Simulation summary

We ran r2SCAN on K₄BrCl₃ (Imm2) and found that its mean distance from Br to its 5 nearest neighbours is 3.195 Å.